Computed values

Crystal  Space group  Case  Functional  Remark  Surface energy [J/m2]
Y5ScAl4  P4/mmm  (110) surface, 10.1 Å film  hybrid DFT (HSE06)  doubtful: it includes the strain energy of another functional's geometry  1.2
Ni7Al3  C2/m  (010) surface, 5.4 Å film  MACE-MPA-0 (machine-learned potential)  -  2.2
Pt4In  No. 74  (001) face, 6.9-Å-thick slab  DFT (PBEsol)  -  1.9
V4NiGa  Cmmm  (100) surface, 7.8 Å film  r2SCAN+rVV10  -  2.7
Y3Rh2NiIn3  No. 189  (10-10) face, 6.4-Å-thick slab  HISS  doubtful: it includes the strain energy of another functional's geometry  1.4
Ca4BiTe2Br  No. 139  (100) face, 12.5-Å-thick slab  rev-vdW-DF2  doubtful: it includes the strain energy of another functional's geometry  0.4
CaPdNiP2  No. 119  (100) face, 4.0-Å-thick slab  DFT (PBEsol)  -  1.1
Pt2NiCuAl6  No. 156  (11-20) face, 4.1-Å-thick slab  DFT (PBEsol)  -  1.6
Cu2GeSeTe2  No. 44  (100) face, 8.5-Å-thick slab  PET-OMat-S (machine-learned potential)  -  0.3
ordered Cd0.8Hg0.2O  No. 12  (100) face, 9.6-Å-thick slab  r2SCAN+D3(BJ)  -  1.9
MnMoP2  No. 194  (11-20) face, 6.4-Å-thick slab  DFT (r2SCAN)  doubtful: the cell isn't fully relaxed  1.9
Hf4ZrCo5  P4/mmm  (110) surface, 6.6 Å film  DFT (r2SCAN)  doubtful  2.2